Calculated properties

compound  case  theory  remark  result
amorphous InGaZnO_x (In/Ga/Zn molar ratio 1/1/2)  O atom (bonded to 1 In and 2 Ga; 2.63 Å from the defect) at an O vacancy with one H 2.1 Å away (charge -1; as H on metal; the missing O was bonded to 2 Ga and 1 Zn; the metals nearest to the vacant site are Ga at 1.4 Å, Ga at 1.4 Å, Zn at 2.1 Å, In at 3.1 Å and Zn at 3.1 Å)  HSE06 on r2SCAN geometries  such values missed their lab check; a learned potential made the glass; metals trap two of the electrons, and in HSE06 such forms are almost never as stable as charge +1  C_Q(¹⁷O) 6.08 MHz
amorphous Ga-Zn mixed oxide with a molar Ga-to-Zn ratio of 5:1  O atom (bonded to 2 Ga and 1 Zn; 2.31 Å from the defect) at an O vacancy holding two H (charge 0; as two H on metals; the missing O was bonded to 3 Ga; nearest metals Ga at 1.7 Å, Ga at 1.9 Å, Ga at 2.0 Å, Ga at 3.2 Å and Zn at 3.2 Å)  LAK on r2SCAN geometries  such values missed their lab check; a learned potential made the glass; includes a lasting rearrangement of the glass  C_Q(¹⁷O) 5.96 MHz
amorphous In-Zn oxide (In:Zn = 2:1)  O atom (bonded to 3 In; 2.83 Å from the defect) at an O vacancy holding two H (charge +2; as one H on metal and a hydroxyl; the missing O was bonded to 3 In and 1 Zn; nearest metals In at 2.1 Å, In at 2.1 Å, In at 2.6 Å, Zn at 2.9 Å and In at 3.2 Å)  LAK on r2SCAN geometries  such values missed their lab check; a learned potential made the glass  C_Q(¹⁷O) 4.77 MHz
amorphous Ga-Zn oxide (Ga:Zn = 2:1)  O atom (bonded to 2 Ga and 1 Zn at 1.87 to 1.96 Å), defect-free, quenched sample 6  r2SCAN with semicore states  such values missed their lab check; a learned potential made the glass  C_Q(¹⁷O) 5.28 MHz
amorphous InGaZnO_x (In/Ga/Zn molar ratio 10/1/1)  O atom (bonded to 4 In; 3.31 Å from the defect) at an O vacancy (charge +2; the missing O was bonded to 2 In and 1 Zn; nearest metals Zn at 1.7 Å, In at 2.5 Å, In at 2.6 Å, In at 3.4 Å and In at 3.5 Å)  r2SCAN  such values missed their lab check; a learned potential made the glass  C_Q(¹⁷O) 1.88 MHz; electric field gradient asymmetry parameter 0.61
amorphous-phase In2O3  O atom (bonded to 3 In at 2.07 to 2.18 Å), defect-free, quenched sample 5  r2SCAN with semicore states  such values missed their lab check; a learned potential made the glass  C_Q(¹⁷O) 5.05 MHz
amorphous InGaZnO_x (In/Ga/Zn molar ratio 2/1/3)  O atom (bonded to 2 In, 1 Ga and 1 Zn; to 1 In, 1 Ga and 1 Zn without the defect; 2.90 Å from the defect) at interstitial H (charge -1; as H on metal; nearest metals Ga at 1.6 Å, Zn at 1.9 Å, Zn at 3.1 Å, In at 3.2 Å and In at 3.3 Å)  r2SCAN  such values missed their lab check; a learned potential made the glass; usually not the lowest form at this charge; includes a lasting rearrangement of the glass  C_Q(¹⁷O) 2.00 MHz; electric field gradient asymmetry parameter 0.51
amorphous InGaZnO4  O atom (bonded to 1 In, 1 Ga and 1 Zn; 3.64 Å from the defect) at an O vacancy holding one H (charge -1; as H on metal; the missing O was bonded to 2 Ga and 1 Zn; nearest metals Ga at 1.4 Å, Zn at 1.9 Å, Ga at 2.3 Å, Ga at 3.0 Å and Zn at 3.4 Å)  r2SCAN  such values missed their lab check; a learned potential made the glass; it may ionize in a larger cell; metals trap two of the electrons, and in HSE06 such forms are almost never as stable as charge +1  C_Q(¹⁷O) 3.54 MHz; electric field gradient asymmetry parameter 0.45
amorphous In-Ga-Zn oxide (In:Ga:Zn = 1:3:6)  O atom (bonded to 2 Ga and 1 Zn; 3.48 Å from the defect) at an O vacancy holding one H (charge +1; as H on metal; the missing O was bonded to 1 Ga and 3 Zn; nearest metals Zn at 1.7 Å, Zn at 2.1 Å, Ga at 2.7 Å, Zn at 2.7 Å and Ga at 3.5 Å)  HSE06 on r2SCAN geometries  such values missed their lab check; a learned potential made the glass; the sign means little, as η is near 1  C_Q(¹⁷O) 4.68 MHz
amorphous Ga-Zn mixed oxide with a molar Ga-to-Zn ratio of 1:2  O atom (bonded to 2 Ga and 2 Zn at 1.89 to 2.15 Å), defect-free, quenched sample 7  r2SCAN with semicore states  such values missed their lab check; a learned potential made the glass  C_Q(¹⁷O) 4.37 MHz
amorphous In-Ga-Zn oxide (In:Ga:Zn = 3:2:1)  O atom (bonded to 2 In and 2 Zn; to 3 In and 2 Zn without the defect; 2.58 Å from the defect) at an O vacancy holding two H (charge +2; as one H on metal and a hydroxyl; the missing O was bonded to 1 In, 1 Ga and 1 Zn; nearest metals Zn at 1.9 Å, Ga at 1.9 Å, In at 2.3 Å, Ga at 3.3 Å and In at 3.7 Å)  LAK on r2SCAN geometries  such values missed their lab check; a learned potential made the glass  C_Q(¹⁷O) -1.28 MHz
amorphous In-Zn oxide (In:Zn = 1:1)  O atom (bonded to 1 In and 3 Zn; 2.99 Å from the defect) at an O vacancy holding one H (charge +1; as H on metal; the missing O was bonded to 1 In and 2 Zn; nearest metals Zn at 1.7 Å, Zn at 1.9 Å, In at 2.2 Å, Zn at 3.3 Å and Zn at 3.5 Å)  HSE06 on r2SCAN geometries  such values missed their lab check; a learned potential made the glass  C_Q(¹⁷O) -2.18 MHz